When fluorite-type CoSi$_2$ is calculated with r2SCAN, from the Fermi surface, the average plasma frequency ω$_p$ is 6.54 eV. In experiments on it, the plasma energy is 5.8 eV (optical).
We ran r2SCAN+rVV10 on the monoclinic barium copper indium sulfide BaCuInS$_3$(211) surface (Cm, monoclinic) and found that its surface energy σ is 0.50 J m-2.
When orthorhombic magnesium palladium tin oxide Mg$_5$PdSn$_{12}$O$_{30}$ (Amm2, orthorhombic) is calculated with hybrid DFT (HSE06), the ΔH$_f$ is -1.81 eV/atom.
We ran HSE06, as a correction to r2SCAN+rVV10 on the orthorhombic lanthanum bismuth tantalum oxide La$_2$BiTaO$_7$(110) surface (Cmcm, orthorhombic) (against: InP) (remark: about 0.9 eV more on a face of like energy; a learned potential puts a cut that couldn't be used 0.23 J/m² lower; the crystal distorts in a learned potential) and found that its ionization energy I from DFT-HSE06 is 4.21 eV and its electron affinity χ calculated with HSE06 is 0.67 eV.
We ran GW (G0W0@HSE06) on tetragonal ordered In$_{0.75}$Ga$_{0.25}$N (I$\bar{4}$2m, tetragonal) (start: HSE06) and found that its calculated electronic band gap is 1.36 eV.
We ran DFT (r2SCAN) on tetragonal intermetallic PtZn$_3$ (I4/mmm, tetragonal) and found that its V/N is 14.0 Å^3/atom.
When Rb2VSe3 (C2/m) (gap: HSE06, wavelength: 589, thickness: 500) is calculated with r2SCAN+rVV10 with independent particles and HSE06's gap, at long wavelengths, the long-wavelength refractive index (IPA) is 2.13 and the IPA birefringence Δn(0) in the static limit is 0.265.
When the triclinic neodymium silver chloride NdAgCl$_4$(010) surface (P$\bar{1}$, triclinic) is calculated with r2SCAN+rVV10 (remark: 4f levels left out), the ionisation energy is 7.16 eV.
When monoclinic hafnium tungsten oxide Hf$_5$W$_3$O$_{19}$ (C2, monoclinic) is calculated with DFT (r2SCAN), the net magnetization is 0.00 μB per atom.
When Ta2ReP (I-42m) is calculated with r2SCAN+rVV10, the V/N is 15.2 Å^3/atom.
When trigonal Sc$_6$B$_8$NF (P3m1, trigonal) is calculated with DFT-PBEsol, the incompressibility is 177 GPa.
When orthorhombic intermetallic RhBi$_3$ (Pnma, orthorhombic) is calculated with r2SCAN+rVV10, the calculated electronic band gap is 0.00 eV. In experiments on it, the band gap is 0 eV (NiB3 type, orthorhombic, a metal, no gap).
We ran r2SCAN+rVV10 on monoclinic potassium telluride KTe$_4$ (P2$_1$/c, monoclinic) and found that its ΔH$_f$ is -0.41 eV/atom.
We ran DFT (r2SCAN) on orthorhombic intermetallic CaCuAl (Imma, orthorhombic) and found that its modulus of rigidity is 43 GPa and its elastic modulus (E) is 107 GPa.
When a neutral $\mathrm{V_{Ga}}$ center in tetragonal FeGaBSe$_4$ (I$\bar{4}$, tetragonal) (Ga-rich) is calculated with DFT (r2SCAN), the ΔE$_f$ is 2.41 eV.
When the orthorhombic thorium silicide ThSi(010) surface (Cmcm, orthorhombic) is calculated with DFT (r2SCAN), the N$_2$ adsorption energy ΔE$_{ads}$ in the molecular state from r2SCAN is -1.31 eV.